MgZrN₂ (I4₁/amd), (110) facet, 4.7 Å film by DFT-LDA -> electron affinity 3.91 eV
MgCdZn₃Te₅ (Imm2), (100) facet, 6.6 Å film by DFT-LDA -> electron affinity 3.82 eV
Y₂Sc₂AlN₅ (C2/m), (100) facet, 18.8 Å film by DFT (PBEsol) -> electron affinity 2.85 eV
LiVF₆ (C2/m), (100) facet, 11.3 Å film by DFT (PBEsol) -> electron affinity 6.88 eV
InGa₃N₂Sb₂ (Cm), (010) facet, 5.7 Å film by rev-vdW-DF2 -> electron affinity 4.37 eV
rhombohedral BaCeO3 (R-3c), (11-20) surface, 12.5 Å film by DFT (PBEsol) -> electron affinity 2.94 eV
InGaS₂ (C2/c), (100) facet, 11.7 Å film by MGGAC -> electron affinity 4.84 eV
CdZn₄Se₃Te₂ (Imm2), (010) facet, 8.4 Å film by HSE06 hybrid DFT -> electron affinity 3.47 eV
α-Na₃SbS₄, (001) facet, 10.8 Å film by HSE06 hybrid DFT -> electron affinity 3.66 eV
CdMn₂Br₆, ultrathin sheet by HSE06 hybrid DFT -> electron affinity 3.09 eV
CsReCl₆ (R-3), (11-20) facet, 4.7 Å film by DFT (PBEsol) -> electron affinity 5.92 eV
In3Al2N2P3 (R3m), (11-20) surface, 5.7 Å film by optB88-vdW -> electron affinity 4.62 eV
SrCa₂Te₃ (Immm), (010) facet, 16.1 Å film by optB88-vdW -> electron affinity 2.99 eV
InAlNSb (P3m1), (11-20) facet, 3.9 Å film by TM -> electron affinity 3.54 eV
α-quartz GeO2 (P3121), (10-11) surface, 13.8 Å film by DFT (PBEsol) -> electron affinity 7.09 eV
Cd₂ZnSe₃, thin film exposing the (110) face, about 8 Å thick ({21-30} on the underlying hexagonal axes), with Te for the outermost Se by DFT-LDA -> electron affinity 4.27 eV
HfNiGe (F-43m), (110) facet, 8.2 Å film by DFT (PBEsol) -> electron affinity 4.05 eV
MgZnSe2 (Pmn21), (100) surface, 4.1 Å film by HLE17 -> electron affinity 3.86 eV
Ga₂AlB₂As₅ (Cm), (010) facet, 5.6 Å film by DFT-LDA -> electron affinity 5.19 eV
AgSbS2 (P2/c), (001) surface, 16.2 Å film by mTASK -> electron affinity 3.18 eV
MgZn₅Se₄Te₂ (P31m), (10-10) facet, 6.2 Å film by r2SCAN meta-GGA -> electron affinity 3.27 eV
RbNa4I5 (C2/m), (010) surface, 4.6 Å film by DFT (PBEsol) -> electron affinity 2.06 eV
ZnSi₂O₅ (Cmcm), (001) facet, 14.6 Å film by mTASK -> electron affinity 2.00 eV
CdSiN2 (Pna21), (010) surface, 6.7 Å film by DFT-LDA -> electron affinity 4.46 eV
CaYAgS3 (P21/m), (100) surface, 21.9 Å film by HISS -> electron affinity 4.34 eV
AgZn₂AlSe₄ (I-42m), (100) facet, 5.8 Å film by DFT (PBEsol) -> electron affinity 4.29 eV
cubic NaO₃Cl, (001) facet, 9.9 Å film by r2SCAN meta-GGA -> electron affinity 0.95 eV
Pt₄S₃Se₅, ultrathin sheet by HSE06 hybrid DFT (remark: doubtful) -> electron affinity 4.00 eV
InAlTe3 (P21/c), (010) surface, 16.2 Å film by HSE06 hybrid DFT (remark: doubtful: the cells may differ in a second way, such as a distortion that only some of them made, so their differences needn't come from the stated change) -> electron affinity 4.40 eV
Ca₂CdAsSb (Cmc2₁), (100) facet, 6.6 Å film by HSE06 hybrid DFT -> electron affinity 3.60 eV
CsNaPH (P3m1), (11-20) facet, 15.2 Å film by r2SCAN+D3(BJ) -> electron affinity 1.74 eV
MgCd₄Se₂Te₃ (Cm), (010) facet, 4.5 Å film by r2SCAN meta-GGA -> electron affinity 3.36 eV